We ran LDA on r²SCAN+rVV10 geometries on a free-standing ZrO2 slab (parent phase: polar orthorhombic Pca21, orientation: (100), cation layers: 6) (c-axis polarization, 4 H2O added to each side of the slab, in-plane cell area 26 Å²) (remark: not checked against measurements; some molecules are loosely bound and turn easily; sensitive to the arrangement of H) and found that its magnitude of the vacuum-level offset between the two faces is 1.66 eV. When a slab model of the antipolar orthorhombic Pbca Hf0.5Zr0.5O2 (100) surface (free-standing, 6 cation layers) (indices based on a 10.0 × 5.2 × 5.1 Å unit cell, alternating Hf/Zr layers, 1 NH substituted for O per 27 Å² on each side) is calculated with PBEsol on r²SCAN+rVV10 geometries (remark: not checked against measurements; sensitive to the arrangement of H), the magnitude of the vacuum-level offset between the two faces is 0.00 eV. When a slab model of the antipolar orthorhombic Pbca HfO2 (100) surface (free-standing, 6 cation layers) (2 adsorbed NH3 per face per 26 Å² surface unit cell, indices based on a 10.0 × 5.2 × 5.0 Å unit cell) is calculated with PBEsol on r²SCAN+rVV10 geometries (remark: not checked against measurements; sensitive to the arrangement of H), the magnitude of the vacuum-level offset between the two faces is 0.00 eV.